First-principles data

Within GGA-PBEsol, CoNiPt2(11-20) surface (R-3m) (6.7 Å thick) is found to have a density of states within about 0.2 eV of the Fermi level of 1.319 states/eV per atom, a spin polarisation near the Fermi level of -54.23 % and a largest spin moment on one atom of 2.057 μB.
Co6Fe5Ga(001) surface (Immm) (17.9 Å thick) was studied in GGA-PBEsol, where its density of states within about 0.2 eV of the Fermi level equals 0.647 states/eV per atom, its spin polarisation near the Fermi level equals -46.31 % and its largest spin moment on one atom equals 2.884 μB.